Calculated properties

Q: What does r²SCAN-D4//ωB97X-D3(BJ) give for the gas-phase ligand exchange TaH3Cp2 + Zn(C2H5)2 → TaH2(C2H5)Cp2 + ZnH(C2H5) (remark: not checked against measurements; part of the path wasn't followed, so the barrier may be higher)?
A: The transition-state enthalpy at 298 K (relative to the separated reactants, singlet path) is 75.9 kJ/mol.

Task: estimate the r²SCAN+rVV10 result for an adsorbed In4 cluster on the basal plane of monolayer 1T-HfS$_{2}$ (lowest heaped or upright form).
Answer: shortest In-In distance within the cluster 3.13 Å, shortest distance to a surface S atom 2.72 Å, net Bader charge on the cluster 1.99 e, net Hirshfeld spin moment on the cluster 0.5 μB and adhesion energy against the free cluster frozen in this shape (positive if bound) 3.06 eV

Task: estimate the LC-ωPBE-D3(BJ)/SMD//B3LYP-D4 result for the breaking of the Ta-O bond in a cluster model of Ta$_{2}$O$_{5}$, TaO(OH)$_{2}$-OTaO(OH)$_{2}$, on reaction with F⁻ in the aqueous phase (3 further explicit waters, etchant at 1 mol/L, a path on which the metal first binds the new group) (remark: this method missed its lab check; the change with temperature is unreliable; the metal has fewer neighbors than in many solids, so may react far more easily than its film; the metal may hold too few waters; ωB97M-V's barriers on metals are below measured ones; forms with a further bridge, which can be much lower, were left out).
Answer: log10 of the Eyring rate per bond in s⁻¹ (80 °C, 1 mol/L of etchant) 3.3

Task: estimate the LAK with a full core hole on r²SCAN geometries result for an O atom (of a hydroxyl; neighbours Ga at 1.91 Å (which has 4 O), Ga at 1.94 Å (5 O); H at 0.970 Å; 0.97 Å from the defect) at interstitial H (charge +1; as a hydroxyl; nearest metals Ga at 2.4 Å, Ga at 2.5 Å, Ga at 2.9 Å, Ga at 3.0 Å and Ga at 3.0 Å) in amorphous Ga-Zn oxide (Ga:Zn = 5:1) (1 eV broadening, energy scale calibrated to ZnO's measured peak) (remark: such values missed their lab check; a learned potential made the glass).
Answer: onset of the O K-edge absorption (where the cross-section reaches 0.25 Mb) 534.25 eV, centroid of the O K-edge absorption (over 528 to 548 eV) 539.83 eV, peak energy of the O K-edge absorption (1st of 2 peaks) 536.2 eV and peak energy of the O K-edge absorption (2nd of 2 peaks) 544.1 eV